Simulation summary

magnesium fluoride [P42/mnm, tetragonal], rutile-type, (110)[001] shear, all other stress components relaxed by HSE06 on r2SCAN geometries (remark: on a coarse k-mesh that may miss the band edges) -> band-gap energy at the highest point of the r2SCAN stress–strain curve 8.87 eV
gallium antimonide [F-43m, cubic], under negative hydrostatic pressure by HSE06 on r2SCAN geometries (remark: on a coarse k-mesh that may miss the band edges) -> band-gap energy at the highest point of the r2SCAN stress–strain curve 0.00 eV
cadmium telluride [F-43m, cubic], under (001)[100] shear, all other stress components relaxed by DFT-r2SCAN (remark: on a k-mesh that may miss the band edges) -> calculated bandgap under a shear strain of 17.5% 0.50 eV, calculated bandgap under a shear strain of 21% 0.34 eV, calculated bandgap under a shear strain of 24.5% 0.17 eV, calculated bandgap under a shear strain of 25.8% 0.11 eV, calculated bandgap under a shear strain of 26.5% 0.07 eV, calculated bandgap under a shear strain of 26.9% 0.06 eV
silicon carbide [F-43m, cubic], pulled along [100] under a steady isostatic pressure of 4 GPa, otherwise free to deform, stress and strain zeroed after pressurization by DFT-r2SCAN (remark: on a k-mesh that may miss the band edges) -> calculated band gap at 0% tensile strain 1.71 eV, calculated band gap at 1% tensile strain 1.64 eV, calculated band gap at 2.5% tensile strain 1.55 eV, calculated band gap at 5% tensile strain 1.40 eV, calculated band gap at 7.5% tensile strain 1.25 eV, calculated band gap at 10% tensile strain 1.10 eV